Computed values

monoclinic barium tin sulfide (BaSn3S4) (Pm) | r2SCAN+rVV10 | V/N 26 Å3/atom
orthorhombic Am2CrSbO7 (Imma) | r2SCAN+U | electron effective mass along b 3.6 m_0 | conduction-band effective mass along a 3.7 m_0 | effective mass of electrons along the crystallographic c axis 6.1 m_0